Computed values

- elemental silicon (Si), Te_Si–In_Si center, charge 0, spin 1/2, about C3v symmetry, nucleus: Si with 3 Si at 2.33 to 2.34 Å and 1 Te at 2.61 Å, with the most spin, mean of 3 alike: hybrid DFT (HSE06) (remark: the cell is far too small for this state; the isotropic part lacks core polarization) ²⁹Si A-tensor principal component of least magnitude -3.40 MHz, median-magnitude eigenvalue of A(²⁹Si) -3.56 MHz, ²⁹Si A-tensor eigenvalue of greatest magnitude -29.2 MHz
- 4H-carborundum (P6₃mc), Si_C–B_C center, 4H polytype, charge 0, spin 1/2, on the quasi-cubic site of C and the quasi-cubic site of C, about C1 symmetry, nucleus: Si with 3 C at 1.87 to 1.88 Å and 1 Si at 2.20 Å, 4.91 Å from the atom with the most spin: hybrid DFT (HSE06) (remark: the isotropic part lacks core polarization) ²⁹Si A-tensor principal component of least magnitude -24.3 MHz, median-magnitude eigenvalue of A(²⁹Si) -25.6 MHz, ²⁹Si A-tensor eigenvalue of greatest magnitude -53.5 MHz